Calculated properties

Within harmonic transition-state theory on RPBE//rev-vdW-DF2, the reaction Ru(C2H5)Cp(CO)2* → Ru(cyclo[CCHCHCHCH])(C2H5)(CO)2* + H* on Ru(0001) precovered with 5.0 C2H5 per nm² (1.59 nm² surface supercell) (remark: the layer rearranges into a higher form than its reference, and a lower one may exist; the search may have missed a lower arrangement of the layer; may be too fast, as any rise to the separated fragments isn't counted; the reactant is unbound in this method, so this means little) is found to have a decadic logarithm of the forward rate coefficient in s⁻¹ at 200 °C of 6.5, a decadic logarithm of the forward rate coefficient in s⁻¹ at 300 °C of 7.7 and a decadic logarithm of the forward rate coefficient in s⁻¹ at 400 °C of 8.5.
Within harmonic transition-state theory on rev-vdW-DF2, the elementary step HCHO* → HCO* + H* on the Ni-terminated (100) surface of δ-Ni2Si (axes b < a < c) (remark: this method missed its lab check on barriers) is found to have a decadic logarithm of the forward rate coefficient in s⁻¹ at 200 °C of 11.1, a decadic logarithm of the forward rate coefficient in s⁻¹ at 300 °C of 11.4, a decadic logarithm of the forward rate coefficient in s⁻¹ at 400 °C of 11.7, a log10(k_rev/s⁻¹) at 300 °C, per site at unit coverages of 9.3 and a log10 of the fraction of gas-phase collisions with the surface that lead to reaction at 300 °C of 0.0.
Within harmonic transition-state theory on RPBE//rev-vdW-DF2, the reaction Ta((CH3)3CN)(N(CH3)2)* → Ta(N(CH3)2)* + (CH3)3CN* on Si-terminated TaSi2(10-12) is found to have a decadic logarithm of the forward rate coefficient in s⁻¹ at 200 °C of -2.6, a decadic logarithm of the forward rate coefficient in s⁻¹ at 300 °C of 0.1, a decadic logarithm of the forward rate coefficient in s⁻¹ at 400 °C of 2.1 and a log10(k_rev/s⁻¹) at 300 °C, per site at unit coverages of 2.3.
Within harmonic transition-state theory on rev-vdW-DF2, Rh(C2H5)Cl2* + H* -> RhCl2* + C2H6* on Rh (111) (remark: this method missed its lab check on barriers) is found to have a log₁₀(k_1/s⁻¹), forward step, per site with θ = 1 for each adsorbed reactant, T = 200 °C of 4.6, a log₁₀(k_1/s⁻¹), forward step, per site with θ = 1 for each adsorbed reactant, T = 300 °C of 6.1, a log₁₀(k_1/s⁻¹), forward step, per site with θ = 1 for each adsorbed reactant, T = 400 °C of 7.2 and a log10(k_rev/s⁻¹) at 300 °C, per site at unit coverages of 5.2.
the surface reaction cyclo[CH2CH2CH2CHCH]* → cyclo[CH2CH2CHCHCH]* + H* over the Si-terminated (10-12) plane of NbSi2 was studied in harmonic transition-state theory on rev-vdW-DF2 (remark: this method missed its lab check on barriers; the barrier may be too low, as DFT didn't follow the whole path), where its decadic logarithm of the forward rate coefficient in s⁻¹ at 200 °C equals 5.6, its decadic logarithm of the forward rate coefficient in s⁻¹ at 300 °C equals 6.9, its decadic logarithm of the forward rate coefficient in s⁻¹ at 400 °C equals 7.8, its log10(k_rev/s⁻¹) at 300 °C, per site at unit coverages equals 5.6 and its log10 of the fraction of gas-phase collisions with the surface that lead to reaction at 300 °C equals -1.7.
Mo(NH2)F5(ad) → Mo(NH)F5(ad) + H(ad) on β-Mo2N(001) (Mo/N-terminated) was studied in harmonic transition-state theory on RPBE//rev-vdW-DF2, where its decadic logarithm of the forward rate coefficient in s⁻¹ at 200 °C equals 1.2, its decadic logarithm of the forward rate coefficient in s⁻¹ at 300 °C equals 3.2, its decadic logarithm of the forward rate coefficient in s⁻¹ at 400 °C equals 4.7 and its log10(k_rev/s⁻¹) at 300 °C, per site at unit coverages equals 1.9.
Within harmonic transition-state theory on RPBE//rev-vdW-DF2, IrCl(CO)3* + AlH3* → Ir(CO)3* + AlH3Cl* on Ir(111) (remark: a bond is so stretched that an adsorbate may be little more than its pieces; the barrier may be far too high, as the path may not begin at the reactant's lowest pose; no saddle, as the path falls straight to the products) is found to have a log₁₀(k_1/s⁻¹), forward step, per site with θ = 1 for each adsorbed reactant, T = 200 °C of 5.4, a log₁₀(k_1/s⁻¹), forward step, per site with θ = 1 for each adsorbed reactant, T = 300 °C of 6.7, a log₁₀(k_1/s⁻¹), forward step, per site with θ = 1 for each adsorbed reactant, T = 400 °C of 7.6 and a log10(k_rev/s⁻¹) at 300 °C, per site at unit coverages of -9.1.
the reaction CH3NCH2* → CH3NCH* + H* on Ru/Si-terminated CsCl-type RuSi(110) was studied in harmonic transition-state theory on r²SCAN+rVV10//rev-vdW-DF2 (remark: the same calculation in rev-vdW-DF2 missed its lab check on barriers), where its decadic logarithm of the forward rate coefficient in s⁻¹ at 200 °C equals 8.2, its decadic logarithm of the forward rate coefficient in s⁻¹ at 300 °C equals 9.2, its decadic logarithm of the forward rate coefficient in s⁻¹ at 400 °C equals 9.9, its log10(k_rev/s⁻¹) at 300 °C, per site at unit coverages equals 8.1 and its log10 of the fraction of gas-phase collisions with the surface that lead to reaction at 300 °C equals 0.0.
the reaction CH3NC(CH2)NCH3* → CH3NCCH2* + CH3N* on Si-terminated IrSi(011) (axes b < a < c) was studied in harmonic transition-state theory on optB88-vdW//rev-vdW-DF2 (remark: the same calculation in rev-vdW-DF2 missed its lab check on barriers), where its decadic logarithm of the forward rate coefficient in s⁻¹ at 200 °C equals 1.3, its decadic logarithm of the forward rate coefficient in s⁻¹ at 300 °C equals 3.4, its decadic logarithm of the forward rate coefficient in s⁻¹ at 400 °C equals 4.8 and its log10(k_rev/s⁻¹) at 300 °C, per site at unit coverages equals 5.9.
Ir–ligand bond scission on Al/Ir-terminated IrAl(110) (Ir(cyclo[CCHCHCHCH])* → Ir* + cyclo[CCHCHCHCH]*) was studied in harmonic transition-state theory on r²SCAN+rVV10//rev-vdW-DF2 (remark: the same calculation in rev-vdW-DF2 missed its lab check on barriers), where its decadic logarithm of the forward rate coefficient in s⁻¹ at 200 °C equals -2.5, its decadic logarithm of the forward rate coefficient in s⁻¹ at 300 °C equals 0.3, its decadic logarithm of the forward rate coefficient in s⁻¹ at 400 °C equals 2.2 and its log10(k_rev/s⁻¹) at 300 °C, per site at unit coverages equals 11.8.
Within harmonic transition-state theory on optB88-vdW//rev-vdW-DF2, the reaction CNH2* → NH2* + C* on Si-terminated ZrSi2(021) (axes c < a < b) (remark: the same calculation in rev-vdW-DF2 missed its lab check on barriers) is found to have a decadic logarithm of the forward rate coefficient in s⁻¹ at 200 °C of 7.9, a decadic logarithm of the forward rate coefficient in s⁻¹ at 300 °C of 8.9, a decadic logarithm of the forward rate coefficient in s⁻¹ at 400 °C of 9.5 and a log10(k_rev/s⁻¹) at 300 °C, per site at unit coverages of -6.2.
Within harmonic transition-state theory on r²SCAN+rVV10//rev-vdW-DF2, the reaction Ti(N(CH3)2)2(Cp)* → Ti(N(CH3)2)(Cp)* + N(CH3)2* on Al-terminated γ-TiAl(110) (remark: the same calculation in rev-vdW-DF2 missed its lab check on barriers; the energy of spin polarization is rev-vdW-DF2's; the program warned about an electronic state; the slab's lower magnetic state isn't used) is found to have a decadic logarithm of the forward rate coefficient in s⁻¹ at 200 °C of 6.0, a decadic logarithm of the forward rate coefficient in s⁻¹ at 300 °C of 7.3, a decadic logarithm of the forward rate coefficient in s⁻¹ at 400 °C of 8.2 and a log10(k_rev/s⁻¹) at 300 °C, per site at unit coverages of 4.0.